DFT results

r2SCAN run on VMo3Cr4 (Pmmm, orthorhombic) finished: free-carrier plasma energy without interband screening = 5.96 eV, minimum unscreened plasma energy over polarizations = 5.67 eV, position of the lowest plasmon resonance = 10.89 eV, solar-weighted absorptance of an optically thick sample = 38 %, T_lum (film thickness 10 nm) = 11 %, width of the photon-energy range with hyperbolic dispersion = 0.00 eV